O₂SSeTe₂ [Pm, No. 6]
functional: MACE-MPA-0+D3(BJ) (machine-learned potential)
mixing energy relative to TeOSe and TeOS in the P21/m structure: -4.568 meV atom⁻¹

O₄SSe₃Te₄ [Cm, No. 8]
functional: rev-vdW-DF2
remark: doubtful: it relaxed to a cell whose proportions differ from the given one's by over 8%
mixing energy relative to TeOSe and TeOS in the P21/m structure: 1.345 meV atom⁻¹